## SnHgTl₂Se₄ [No. 121], electrons as charge carriers
r²SCAN+SOC results
remark: The undoped crystal's own electrons and holes change the coefficient by 10 μV/K or more up to 10¹⁸ per cm³ at 900 K, and the second set's often at heavier doping and lower temperature too. Those values hang on the gap, and on giving electrons and holes the same relaxation time. r2SCAN usually makes a gap too narrow. HSE06 gives these bands a gap of 0.91 eV
thermoelectric power (TEP) at 900 K with doping of 1e+18 per cubic centimetre: -395 uV/K
thermoelectric power (TEP) at 900 K with doping of 1e+19 per cubic centimetre: -454 uV/K
thermoelectric power (TEP) at 900 K with doping of 1e+20 per cubic centimetre: -266 uV/K
thermoelectric power (TEP) at 900 K with doping of 1e+21 per cubic centimetre: -96 uV/K

## Al₂SnO₇B₂ [No. 155]
hybrid DFT (HSE06) results
high-frequency relative permittivity: 2.79
refractive index: 1.67
birefringence: 0.126
reflectivity below the band gap: 0.063
electronic polarizability αe: 14.9 Å³ per formula unit

## GaMg₂SbO₆ [No. 146], T = 600 K
DFT (r2SCAN) results
wavenumber below which vibrational modes carry 50% of the heat current: 80 cm^-1
wavenumber below which vibrational modes carry 90% of the heat current: 168 cm^-1

## zinc blende BeS [No. 216]
DFT (r2SCAN) results
Be-projected ⟨ωph⟩: 512 cm^-1
S-projected ⟨ωph⟩: 300 cm^-1